Computed values

With HSE06 on r²SCAN geometries, we obtain for As on N's site at the I2 stacking fault on (0001) in InN (P63mc) (charge 0) (remark: not checked against measurements) a ΔE_seg (site adjacent to the fault plane, nearest position, negative = segregation favored) of -0.161 eV.
Calculations on Bi_P at the (111) CTB in boron monophosphide (BP) (F4̄3m, cubic) (rotation twin, q = 0) with r²SCAN (VASP) (remark: not checked against measurements) yield a ΔE_seg (site adjacent to the fault plane, nearest position, negative = segregation favored) of -0.174 eV and a change in the fault energy per 1% of sites (of the P sites, estimated for a dilute random solution) of -0.7 mJ/m².
With RPBE on rescaled rev-vdW-DF2 geometries, we obtain for the Si-terminated IrSi(011) surface with one Si atom at 2.7 Å depth replaced by Ti (indexed with b < a < c) (remark: the same calculation in rev-vdW-DF2 missed its lab check on pure metals; reference state: a whole plane shifted sideways, so it may depend on the slab's size) an E_segr from a like site at 4.5 Å depth to this site (negative if exothermic) of -0.42 eV.
With HSE06 on r²SCAN geometries (VASP), we obtain for substitutional Sn on the Al site at the (111) intrinsic stacking fault in aluminium antimonide (AlSb) (F4̄3m, cubic) (charge state +1) (remark: not checked against measurements; uncertain by about 0.005 eV from the potential step across the fault) a dopant segregation energy at the site closest to the fault plane, taken from the side of the polar fault with the lower dopant energy, negative values meaning segregation is favored of -0.004 eV and a dopant segregation energy at the most favorable site near the fault, taken from the side of the polar fault with the lower dopant energy, negative values meaning segregation is favored of -0.005 eV.
With HSE06 on r²SCAN geometries, we obtain for In on Zn's site at the coherent twin boundary on (111) in ZnTe (F-43m) (a rotation twin, charge +1) (remark: not checked against measurements) a dopant segregation energy at the site closest to the fault plane, taken from the side of the polar fault with the lower dopant energy, negative values meaning segregation is favored of -0.009 eV.
Calculations on Sc_Si at the (4,4) quadruple Shockley stacking fault (4SSF) on (0001) in carborundum (SiC) (P6₃mc, hexagonal) (4H polytype, Zhdanov notation read towards the Si face, charge state -1) with PBEsol on rescaled r²SCAN geometries (VASP) (remark: not checked against measurements; uncertain by about 0.01 eV from the potential step across the fault) yield an energy change on moving the guest from a bulk cubic site on its lower-energy side of the polar fault to the site nearest the fault plane (negative if bound) of 0.357 eV and an energy change on moving the guest from a bulk cubic site on its lower-energy side of the polar fault to the lowest-energy site near the fault (negative if bound) of 0.149 eV.
Calculations on substitutional Se solute on the N site at the (0001) growth fault (I1) in aluminium nitride (AlN) (P6₃mc, hexagonal) (charge state +1) with HSE06 on r²SCAN geometries (remark: not checked against measurements) yield a dopant segregation energy at the site closest to the fault plane, taken from the side of the polar fault with the lower dopant energy, negative values meaning segregation is favored of -0.041 eV and a dopant segregation energy at the most favorable site near the fault, taken from the side of the polar fault with the lower dopant energy, negative values meaning segregation is favored of -0.043 eV.
With RPBE on r²SCAN geometries, we obtain for Fe on Al's site at the antiphase boundary on (112) in RuAl (Pm-3m) (with a shift of 1/2[11-1], after sliding sideways from the ideal structure) (remark: not checked against measurements) a ΔE_seg (site adjacent to the fault plane, nearest position, negative = segregation favored) of -0.212 eV.
With r²SCAN (VASP), we obtain for substitutional Ge on the As site at the (111) intrinsic stacking fault in indium monoarsenide (InAs) (F4̄3m, cubic) (charge state -1) (remark: not checked against measurements; uncertain by about 0.005 eV from the potential step across the fault) a dopant segregation energy at the site closest to the fault plane, taken from the side of the polar fault with the lower dopant energy, negative values meaning segregation is favored of 0.031 eV and a dopant segregation energy at the most favorable site near the fault, taken from the side of the polar fault with the lower dopant energy, negative values meaning segregation is favored of 0.009 eV.
With HSE06 on r²SCAN geometries, we obtain for Si on C's site at the coherent twin boundary on (111) in C (Fd-3m) (charge 0) (remark: not checked against measurements) a ΔE_seg (site adjacent to the fault plane, nearest position, negative = segregation favored) of -0.206 eV.
With PBEsol on rescaled r²SCAN geometries (VASP), we obtain for Ge on Ga's site at the intrinsic stacking fault on (111) in GaAs (F-43m) (charge +1) (remark: not checked against measurements; uncertain by about 0.005 eV from the potential step across the fault) a dopant segregation energy at the site closest to the fault plane, taken from the side of the polar fault with the lower dopant energy, negative values meaning segregation is favored of -0.006 eV.
Calculations on substitutional Cu solute on the Ru site at the (0001) growth fault (I1) in elemental ruthenium (Ru) (P6₃/mmc, hexagonal) with r2SCAN (remark: not checked against measurements; the reference site may not be converged) yield a ΔE_seg (site adjacent to the fault plane, nearest position, negative = segregation favored) of -0.255 eV.
Calculations on hydrogen interstitial at a coherent twin boundary (CTB) lying on (111) in gallium(III) antimonide (GaSb) (F4̄3m, cubic) (rotation twin, q = +1) with HSE06 on r²SCAN geometries (remark: not checked against measurements) yield a minimum segregation energy over sites in the planar fault, for the side of the polar fault on which the defect has the lower energy, negative if bound to the fault of -0.050 eV.
With r2SCAN, we obtain for Pt on Al's site at the antiphase boundary on (110) in RhAl (Pm-3m) (with a shift of 1/2[1-11], after sliding sideways from the ideal structure) (remark: not checked against measurements; the reference site may not be converged) a ΔE_seg (site adjacent to the fault plane, nearest position, negative = segregation favored) of -0.256 eV.
With r2SCAN, we obtain for substitutional Li on the Zn site at the (112̄0) prismatic stacking fault in zinc monoxide (ZnO) (P6₃mc, hexagonal) (displacement vector 1/2[11̄01], charge state -1) (remark: not checked against measurements) a ΔE_seg (site adjacent to the fault plane, nearest position, negative = segregation favored) of -0.039 eV.
With PBEsol on rescaled r²SCAN geometries (VASP), we obtain for Sn_P at the (111) CTB in gallium monophosphide (GaP) (F4̄3m, cubic) (rotation twin, q = -1) (remark: not checked against measurements; uncertain by about 0.005 eV from the potential step across the fault) a dopant segregation energy at the site closest to the fault plane, taken from the side of the polar fault with the lower dopant energy, negative values meaning segregation is favored of -0.025 eV.
With PBEsol on r²SCAN geometries, we obtain for Sb_B at the (111) CTB in boron nitride (BN) (F4̄3m, cubic) (rotation twin, q = 0) (remark: not checked against measurements) a ΔE_seg (site adjacent to the fault plane, nearest position, negative = segregation favored) of -0.019 eV and an E_seg at the most stable site near the fault, negative for binding of -0.448 eV.
Calculations on a vacancy on the Si sublattice at the (001)-plane stacking fault in titanium disilicide (TiSi₂) (Fddd, orthorhombic) (displacement vector 1/4[110], lattice parameters b < a < c) with PBEsol on r²SCAN geometries (remark: not checked against measurements) yield a ΔE_seg (site adjacent to the fault plane, nearest position, negative = segregation favored) of -0.039 eV and an E_seg at the most stable site near the fault, negative for binding of -0.066 eV.
With HSE06 on r²SCAN geometries (VASP), we obtain for Ca on Al's site at the intrinsic stacking fault on (111) in AlP (F-43m) (charge -1) (remark: not checked against measurements; uncertain by about 0.005 eV from the potential step across the fault) a dopant segregation energy at the site closest to the fault plane, taken from the side of the polar fault with the lower dopant energy, negative values meaning segregation is favored of -0.130 eV.
With RPBE on rescaled rev-vdW-DF2 geometries, we obtain for Co/Si-terminated CoSi(100) with one Co atom 0.1 Å below the surface replaced by C (C moves off-site on relaxation) (remark: the same calculation in rev-vdW-DF2 missed its lab check on pure metals; reference state: run without spin, though it may be magnetic) an E_segr from a like site at 4.3 Å depth to this site (negative if exothermic) of -2.00 eV.
With PBEsol on r²SCAN geometries, we obtain for Co_Al at the (111) CTB in scandium trialuminide (Al₃Sc) (Pm3̄m, cubic) (remark: not checked against measurements; this method finds another magnetic state) a ΔE_seg (site adjacent to the fault plane, nearest position, negative = segregation favored) of -0.195 eV.
With RPBE on r²SCAN geometries, we obtain for interstitial boron at an intrinsic stacking fault on the (111) plane of copper (Cu) (Fm3̄m, cubic) (remark: not checked against measurements) an E_seg at the most favorable fault site, negative for attraction to the fault of -0.110 eV.
Calculations on As on Ga's site at the extrinsic stacking fault on (0001) in GaN (P63mc) (charge 0) with PBEsol on r²SCAN geometries (remark: not checked against measurements; a lower structure may be missing) yield a ΔE_seg (site adjacent to the fault plane, nearest position, negative = segregation favored) of 0.010 eV and an E_seg at the most stable site near the fault, negative for binding of -0.062 eV.
Calculations on Cd on Os's site at the I2 stacking fault on (0001) in Os (P63/mmc) with PBEsol on r²SCAN geometries (remark: not checked against measurements; the reference site may not be converged) yield a ΔE_seg (site adjacent to the fault plane, nearest position, negative = segregation favored) of -0.877 eV.